Computed values

## Ti3Pt2NiSi3 (space group Imm2)
HSE results
calculated minimum vertical band gap: 1.353 eV

## La4IrSeS2 (space group P2/m), ε_[001] = +1.2%, uniaxial
PET-OMAD-S (machine-learned potential) results
atomic volume: 25.8 Å³/atom